{"compound": "CuBS2", "space_group": "I-42d", "system": "wavelength: 355, thickness: 2000, diameter: 80, bias: 5, gap: HSE06, bands: semilocal, shift: 0.26", "method": "HSE06, with a shift set by hand", "remark": "with an input set by hand", "calculated photodiode band gap [eV]": 3.02}